{"compound": "Si₃Ta₅", "space_group": "Fmmm", "system": "substitutional Pd impurity at the Si site (Pd_Si) (9-fold site), 1 in 12", "method": "DFT-r2SCAN", "lattice constant a [Å]": 9.242, "lattice constant b [Å]": 9.254, "lattice constant c [Å]": 11.94, "mean distance from the doped site to its 9 nearest neighbours [Å]": 2.633, "change in volume per atom [%]": 1.035}
{"compound": "BaGeLi₂O₄", "space_group": "I4̄2m", "system": "substitutional Ga impurity at the Ge site (Ga_Ge), 12.5% Ga", "method": "HSE12", "computed widest gap near the Fermi level [eV]": 5.222, "net spin moment of the cell [μB]": 1, "largest spin moment on one atom [μB]": 0.202}
{"compound": "GaMgN₃Sn", "space_group": "Cc", "system": "neutral antisite Ga on the Mg sublattice (Ga_Mg), 36-atom cell", "method": "DFT-HSE06", "computed widest gap near the Fermi level [eV]": 2.037, "computed gap between filled and empty levels [eV]": 0.000}
{"compound": "Cd₂STe₃Zn₂", "space_group": "Cm", "method": "PET-MAD-S 1.6+D3(BJ) (machine-learned potential)", "shear modulus (Hill average) [GPa]": 17.74, "Young's modulus (Hill average) [GPa]": 47.36, "highest zone-centre vibration of the computed cell [cm⁻¹]": 288.9, "energy of mixing from CdZnTe2 and CdZnS2 in the P3m1 structure [meV/atom]": 38.02, "Poisson's ratio (Hill average)": 0.335, "longitudinal speed of sound in a polycrystal [km/s]": 3.580}
{"compound": "BiCuS₂", "space_group": "Fdd2", "system": "(100) facet, 5.7 Å film", "method": "DFT-PBEsol", "surface energy [J/m2]": 0.46}
{"compound": "N₄Sc₅", "space_group": "R3̄m", "system": "neutral Sc vacancy defect (v_Sc) (site 3 of 3), 36-atom cell", "method": "AM05", "density of states within about 0.4 eV of the Fermi level [states/eV per atom]": 0.245}
{"compound": "LaMg₈", "space_group": "I4/mmm", "system": "(110) facet, 6.8 Å film", "method": "DFT-PBEsol", "density of states within about 0.2 eV of the Fermi level [states/eV per atom]": 0.590}
{"compound": "GeI₂La₂", "space_group": "R3̄m", "system": "2D sheet, 1 layer", "method": "r2SCAN+D3(BJ)", "ionization energy [eV]": 5.07}
{"compound": "MnO₄W", "space_group": "P1̄", "system": "substitutional Cu impurity at the Mn site (Cu_Mn), 1 in 6", "method": "HISS", "remark": "doubtful: the cell isn't fully relaxed", "density of states within about 0.4 eV of the Fermi level [states/eV per atom]": 0.050, "spin polarisation near the Fermi level [%]": -19.43, "net spin moment of the cell [μB]": 6.5, "largest spin moment on one atom [μB]": 4.461}
{"compound": "La3Co2Sn7", "space_group": "P2/m", "system": "Zn substituting for Co, 1 in 4", "method": "vdW-DF-cx", "remark": "doubtful: it includes the strain energy of another functional's geometry", "substitution energy [eV]": 0.46}
{"compound": "hexagonal close-packed Ni", "system": "Ir substitutional (Ir_Ni), 4.17% Ir", "method": "DFT-r2SCAN", "density of states within about 0.4 eV of the Fermi level [states/eV per atom]": 1.375, "spin polarisation near the Fermi level [%]": -75.35, "net spin moment of the cell [μB]": 17.67, "largest spin moment on one atom [μB]": 0.808}
{"compound": "HfSe2", "space_group": "R-3m", "system": "sheet, 1 layer", "method": "HSE06+D3", "computed band gap [eV]": 1.30, "experiment": "bulk HfSe2 (P-3m1): band gap = 1.1 eV"}
{"compound": "AcCd2BiO6", "space_group": "R3", "system": "Au substituting for Cd (site 2 of 2), 1 in 6", "method": "DFT-HSE06", "substitution energy [eV]": 3.59}
{"compound": "Co₂Cu₃PdRu", "space_group": "Fmm2", "method": "DFT-PBEsol", "density of states within about 0.4 eV of the Fermi level [states/eV per atom]": 0.963, "spin polarisation near the Fermi level [%]": -30.48, "largest spin moment on one atom [μB]": 1.753}
{"compound": "FeCo2Ni5", "space_group": "Cmmm", "method": "mTASK", "net magnetic moment [μB/atom]": 1.35}
{"compound": "HfTiGe", "space_group": "P-62m", "method": "PET-OMat-S (machine-learned potential)", "formation energy [eV/atom]": -0.67}
{"compound": "Cl₃FrTl", "space_group": "R3̄", "system": "substitutional Ga impurity at the Tl site (Ga_Tl) (site 1 of 2), 1 in 6", "method": "DFT-PBEsol", "remark": "doubtful", "lattice constant c [Å]": 18.79}
{"compound": "Mg₂Rh₂Sr", "space_group": "P4/mbm", "method": "DFT-PBEsol", "bulk modulus [GPa]": 80}
{"compound": "HfRuCo2B", "space_group": "P2/m", "system": "C substituting for B, 1 in 6", "method": "DFT-PBEsol", "remark": "doubtful: the average over energy may be far from the value at the Fermi level itself, and can even change the other way", "density of states within about 0.4 eV of the Fermi level [states/eV per atom]": 0.489, "spin polarisation near the Fermi level [%]": -27.46}
{"compound": "Li2SO4", "space_group": "Cmcm", "system": "neutral S vacancy, 42-atom cell", "method": "HISS", "computed widest gap near the Fermi level [eV]": 6.710, "computed gap between filled and empty levels [eV]": 6.710}
{"compound": "Pd₄Zn₅Zr", "space_group": "P4/mmm", "system": "neutral Zr vacancy defect (v_Zr), 40-atom cell, from the pure elements", "method": "DFT-r2SCAN", "remark": "doubtful", "formation energy [eV]": 2.21}
{"compound": "Au₂Ti", "space_group": "I4/mmm", "system": "substitutional Cd impurity at the Au site (Cd_Au), 1 in 18", "method": "r2SCAN+SOC", "density of states within about 0.4 eV of the Fermi level [states/eV per atom]": 0.541, "net spin moment of the cell [μB]": 5.371, "largest spin moment on one atom [μB]": 0.521, "largest orbital moment on one atom, in size [μB]": 0.052}
{"compound": "SnGe4CSi2", "space_group": "P1", "method": "DFT (LDA)", "remark": "doubtful: the gap is so narrow that the bands may be crossed or inverted", "computed band gap [eV]": 0.03}
{"compound": "FeTa₃W₂", "space_group": "P4/mmm", "system": "substitutional Os impurity at the Fe site (Os_Fe), 1 in 4", "method": "PBEsol+DMFT", "largest lasting moment of a d shell in the paramagnet [μB]": 0.633, "largest instantaneous moment of a d shell [μB]": 1.865}
{"compound": "Gd₂Ge₂O₇", "space_group": "C2/m", "method": "DFT-r2SCAN", "remark": "doubtful", "hole mass (harmonic mean over directions) [m_e]": 2.284}
{"compound": "BaO₃Zr", "space_group": "I4/mcm", "system": "substitutional Bi impurity at the Zr site (Bi_Zr), 1 in 8", "method": "DFT-PBEsol", "remark": "doubtful", "substitution energy [eV]": 8.07}
{"compound": "CoFe₂Pd₃", "space_group": "P4/mmm", "system": "(110) facet, 11.2 Å film", "method": "DFT-r2SCAN", "work function [eV]": 4.61}
{"compound": "Ga₄Rh₃", "space_group": "R3̄m", "system": "neutral Rh vacancy defect (v_Rh) (14-fold site), 28-atom cell, Rh-rich", "method": "mBEEF", "remark": "doubtful: it includes the strain energy of another functional's geometry", "formation energy [eV]": 1.58}
{"compound": "Pt₂S₃Se", "system": "2D sheet", "method": "DFT-PBEsol", "computed widest gap near the Fermi level [eV]": 1.551, "computed gap between filled and empty levels [eV]": 1.551}
{"compound": "Al₂Fe₉In₁₀", "space_group": "C2", "method": "HSE03", "density of states within about 0.4 eV of the Fermi level [states/eV per atom]": 0.268, "spin polarisation near the Fermi level [%]": -9.65, "largest spin moment on one atom [μB]": 2.960}
{"compound": "Al₃As₃In₄P₄", "space_group": "Cm", "system": "substitutional Sb impurity at the P site (Sb_P) (site 3 of 4), 1 in 12", "method": "PET-OMat-S (machine-learned potential)", "substitution energy [eV]": 0.93}
{"compound": "Hf₈MoPb₄W₃", "space_group": "I4/mmm", "method": "DFT-r2SCAN", "computed band gap [eV]": 0.00}